gas-phase ion-pair formation e⁻ + W(CO)5(thf) → W(CO)4(thf)⁻ + CO⁺ + e⁻, thf: tetrahydrofuran; ωB97M-V//ωB97X-D3(BJ) (remark: not checked against measurements); 0 K thermochemical threshold energy 14.76 eV